Simulation summary

According to r2SCAN meta-GGA, LuSc2Pt3 (No. 65) has a formation energy of -1.31 eV/atom. At the HSE06 hybrid DFT level, BaCaSn2Te2O12 (P21) shows a theoretical band gap of 3.47 eV.